DFT results

Sr₂TiBiO₆ in R3̄, No. 148 by PBEsol -> average volume per atom 13.6 A^3/atom